Simulation summary

At the v2-sregTM level, rhombohedral AlB6N4P3 (space group No. 160) shows a calculated HOMO-LUMO energy gap ΔE_HL of 0.000 eV.

According to r²SCAN, a neutral Mg vacancy (site 2 of 2) in Mg2Sc3GaO8 (space group Cm) (28-atom cell) has a mean outward relaxation of the nearest neighbours around the defect of 0.215 Å and a largest atomic shift in the host crystal of 0.369 Å.